First-principles data

When NiCoMo₂Ge₂ in Pmc2₁ is calculated with r²SCAN, the density of states within about 0.4 eV of the Fermi energy is 0.747 states/eV per atom and the alloy formation enthalpy from the Pnma parent compounds MoCoGe and MoNiGe is 10.28 meV/atom.
We ran GGA-PBEsol on chalcopyrite CuAlS2 in I-42d and found that its calculated max. energy gap near EF is 1.734 eV and its calculated energy separation between the highest filled and lowest empty states is 1.734 eV. In the lab, it shows a band gap of 3.49 eV (chalcopyrite, direct).
We ran GGA-PBEsol on the Hf₃Si(111) surface in Pm3̄m (slab thickness = 12.2 Å) and found that its density of states within about 0.2 eV of the Fermi energy is 0.998 states/eV per atom.
We ran r²SCAN+rVV10 on the MnMg₃O₄(100) surface in I4/mmm (slab thickness = 8.5 Å) (remark: not the ground state; doubtful: it includes the strain energy of another functional's geometry) and found that its γ_surf is 1.13 J/m^2.
When As substituting for Sb (11-fold site) in Li2Sb in P-62c (1 in 12) is calculated with r²SCAN, the length of lattice vector a is 7.864 angstrom, the c-axis length is 6.569 angstrom, the mean dopant-site bond length (CN = 11) is 2.821 angstrom and the ΔV/V (per-atom volumes) is -1.973 %.
We ran HSE on the Cu₂Ag₂Co₃(100) surface in I4mm (slab thickness = 4.0 Å) and found that its WF is 3.96 eV.
We ran r²SCAN+rVV10 on the RhWTi₂(110) surface in P4/mmm (slab thickness = 8.7 Å) and found that its density of states within about 0.2 eV of the Fermi energy is 1.014 states/eV per atom.
We ran PBEsol+SOC on a neutral chlorine vacancy defect (v_Cl) in a sheet of CuC₄N₂H₄Cl₂ (supercell of 26 atoms) and found that its calculated energy separation between the highest filled and lowest empty states is 0.148 eV.